Simulation summary

[r²SCAN] GaN [P63mc], As on N's site at the I1 stacking fault on (0001), charge 0: Bader charge of As (on the site nearest the fault plane) = -1.01 e, distance from As to its nearest atom (on the site nearest the fault plane) = 2.251 Å, Bader charge of As (far from the fault) = -1.02 e, distance from As to its nearest atom (far from the fault) = 2.251 Å, relaxation volume (far from the fault) = 17.3 Å³
[r²SCAN] BN [F-43m], As on B's site at the coherent twin boundary on (111), a rotation twin, charge 0: Bader charge of As (on the site nearest the fault plane) = 1.58 e, distance from As to its nearest atom (on the site nearest the fault plane) = 1.823 Å, Bader charge of As (far from the fault) = 1.61 e, distance from As to its nearest atom (far from the fault) = 1.813 Å, relaxation volume (far from the fault) = 12.2 Å³
[r2SCAN (VASP)] hexagonal silicon carbide [P6₃mc, no. 186], As_C at the (4,4) quadruple Shockley stacking fault (4SSF) on (0001), 4H polytype, Zhdanov notation read towards the Si face, charge state +1: Bader charge of As (on the site nearest the fault plane) = -1.9 e, shortest As-Si distance (on the site nearest the fault plane) = 2.191 Å, displacement of As off its site (on the site nearest the fault plane) = 0.01 Å, Bader charge of As (far from the fault) = -1.9 e, shortest As-Si distance (far from the fault) = 2.195 Å, displacement of As off its site (far from the fault) = 0.04 Å
[r2SCAN on r2SCAN+rVV10 geometries] Cu(111) (clean surface), As atom (bonded to 3 Cu of the surface) of reacted AsCl3 (split into As (on Cu) and 3 × Cl (on Cu)), coverage 1.14 × 10¹⁴ cm⁻² (remark: other products may be lower): Bader charge of As (ground state) = -0.13 e, Bader charge of As (with the core hole, counting its charge) = -0.44 e, adsorbate's gain of Bader electrons with the core hole (which overstates the charge transfer) = 1.30
[r²SCAN] quartz (silicon dioxide) [P3₂21, no. 154], O–As defect pair (Oᵢ–As_Si), charge -1, atom: As with 5 O at 1.73 to 1.80 Å, part of the defect: Bader charge of As (ground state) = 2.77 e
[r²SCAN] CuAu-I ordered GaInAs₂, H–Si defect pair (Hᵢ–Si_Ga), In and Ga in alternate (001) planes (the real alloy is mostly random), charge 0, atom: As with 1 Ga at 2.47 Å, 2 In at 2.62 Å and 1 Si at 2.95 Å, 2.9 Å from the defect: Bader charge of As (ground state) = -0.65 e, change in the Bader charge of As (from the perfect crystal) = 0.04 e
[r²SCAN] zinc(II) oxide, As-for-O substitution, charge -1, atom: As with 4 Zn at 2.28 to 2.29 Å, part of the defect: Bader charge of As (ground state) = -0.87 e
[r²SCAN] gallium(III) arsenide, O interstitial defect, charge state 0: Bader charge of As (mean over 2 atoms 3.6 Å from the defect's centre) = -0.67 e, Bader charge of Ga (mean over 2 atoms 3.6 Å from the defect's centre) = 0.66 e, Bader charge of Ga (one atom 3.7 Å from the defect's centre) = 0.68 e, Bader charge of As (one atom 4.1 Å from the defect's centre) = -0.66 e, Bader charge of Ga (one atom 4.2 Å from the defect's centre) = 0.67 e, Bader charge of As (one atom 4.3 Å from the defect's centre) = -0.66 e